Computed values

Formula & Space group & Case & Theory & Density of states N(E) averaged over approximately EF ± 0.4 eV [states/eV per atom] \\
\hline
W2Mo4RuIr & Pmmm & - & LDA & 1.030 \\
tetragonal TaNb2Si2 & P4/mbm & neutral vacancy on the Nb sublattice (V_{Nb}), 30-atom supercell & LDA & 0.447 \\
Ca4Au2Ge & R-3m & Na substituting for Ca (5-fold site), 6.25% Na & r²SCAN & 0.333 \\
orthorhombic La3Ga3Al8 & Immm & Si on the Ga site (Si_{Ga}) (10-fold site), sublattice concentration 1/9 & r²SCAN & 0.343 \\
Sc10Ga3Bi3 & P-62m & neutral Sc interstitial, 32-atom cell & r²SCAN & 0.856 \\
Sc2SbTe & P4/mmm & Se substituting for Te, 1 in 8 & PBEsol & 0.463 \\
Au4In2Sb & P21/m & neutral In vacancy (8-fold site), 28-atom cell & HSE06 & 0.335 \\
orthorhombic FeB4 & Pnnm & - & HSE06 & 0.206 \\